DFT results

Formula & System & Method & Lattice parameter a [Å] & Cell length c [Å] & ρ [g/cc] & avg. NN distance r$_{NN}$ [Å] & min. Li–1NN distance [Å] & Longest Li bond length in the first coordination shell [Å] & measured \\
\hline
paraelectric LiTaO$_3$ & at p = 4 GPa & DFT (PBEsol) & 5.142 & 13.57 & 7.566 & 1.936 & 1.927 & 1.927 & LiTaO3 (R3c) at ambient pressure: density = 7.458 g/cm³ (single crystal, near-stoichiometric composition); LiTaO3 (trigonal, R-3c) at ambient pressure: a = 5.22, c = 13.763 Å \\